Simulation summary

PBEsol run on VSnS4 [Cmmm] finished: longest distance from Sn to its first shell of neighbours = 2.586 Å
PBEsol run on SnGe [C2/m], biaxially strained by +1.5% in the (010) plane finished: longest distance from Sn to its first shell of neighbours = 3.425 Å, strain normal to the (010) plane = -0.730 %
r2SCAN run on SnGeSi6 [Amm2] finished: longest distance from Sn to its first shell of neighbours = 2.537 Å
PBE run on Sn3Ge3N8 [Pm], biaxially strained by +2.25% in the (100) plane finished: longest distance from Sn to its first shell of neighbours = 2.115 Å, strain normal to the (100) plane = -2.308 %
PBEsol run on GeSiCSn [Pmm2], at 10 GPa finished: longest distance from Sn to its first shell of neighbours = 2.188 Å, change in volume = -8.889 %
PBE+D3(BJ) run on SnGeGaSb3Te8 [Pm], +1.2% uniaxial strain along [010] finished: longest distance from Sn to its first shell of neighbours = 3.047 Å, mean transverse strain = -0.419 %
PBE run on SnGeO4 [Cmmm] finished: longest distance from Sn to its first shell of neighbours = 2.108 Å
r2SCAN run on SnSi2Ge3 [Cc], -0.75% biaxial strain in the (001) plane finished: longest distance from Sn to its first shell of neighbours = 2.619 Å, strain normal to the (001) plane = 0.281 %
PBEsol run on Cu6SnMoS8 [Pm], biaxially strained by +1% in the (001) plane finished: longest distance from Sn to its first shell of neighbours = 2.437 Å, strain normal to the (001) plane = -1.142 %
r²SCAN+D3(BJ) run on TiSnSe4 [P2/m], -2% biaxial strain in the (100) plane finished: longest distance from Sn to its first shell of neighbours = 2.708 Å, strain normal to the (100) plane = 2.801 %
PBE run on SnGe7 [Pmm2] finished: longest distance from Sn to its first shell of neighbours = 2.795 Å
PBEsol run on Sn2GeSi5 [Cm], uniaxial strain ∥ [001]: +1.6% finished: longest distance from Sn to its first shell of neighbours = 2.697 Å, mean transverse strain = -0.460 %
PBE run on Cu3Sn [Pmmn] finished: longest distance from Sn to its first shell of neighbours = 2.810 Å
PBE run on SnSi7C8 [Pm], -1.5% biaxial strain in the (001) plane finished: longest distance from Sn to its first shell of neighbours = 2.127 Å, strain normal to the (001) plane = 0.356 %
PBEsol run on Pb2TiSnO6 [Pmm2] finished: longest distance from Sn to its first shell of neighbours = 2.145 Å
PBEsol run on Sn2Ge3Se2Te3 [Cm], biaxially strained by -1.5% in the (001) plane finished: longest distance from Sn to its first shell of neighbours = 3.189 Å, strain normal to the (001) plane = 0.853 %
PBEsol run on In3Sn2 [Fmmm], biaxially strained by +0.8% in the (001) plane finished: longest distance from Sn to its first shell of neighbours = 3.446 Å, strain normal to the (001) plane = -1.136 %
PBE run on SnWO5 [Pmn21], uniaxial strain ∥ [100]: -1.5% finished: longest distance from Sn to its first shell of neighbours = 2.132 Å, mean transverse strain = 0.511 %
PBEsol run on Mg14SnSb [Amm2] finished: longest distance from Sn to its first shell of neighbours = 3.400 Å
PBE run on Ni3Sn3Sb [Cm], +1% biaxial strain in the (100) plane finished: longest distance from Sn to its first shell of neighbours = 3.025 Å, strain normal to the (100) plane = -0.992 %
r²SCAN+D3(BJ) run on TaSn3Se8 [P2/m], biaxially strained by +1% in the (010) plane finished: longest distance from Sn to its first shell of neighbours = 2.790 Å, strain normal to the (010) plane = -0.282 %
r2SCAN run on Ag10Cu2Sn3Sb [Pm], uniaxial strain ∥ [010]: -1.6% finished: longest distance from Sn to its first shell of neighbours = 3.116 Å, mean transverse strain = 0.678 %
PBEsol run on Ag3Cu3Sn2 [Pm], biaxially strained by +0.75% in the (001) plane finished: longest distance from Sn to its first shell of neighbours = 3.220 Å, strain normal to the (001) plane = -1.253 %
PBEsol run on SnSiO4 [Pc], uniaxial strain ∥ [010]: +1% finished: longest distance from Sn to its first shell of neighbours = 1.946 Å, mean transverse strain = -0.166 %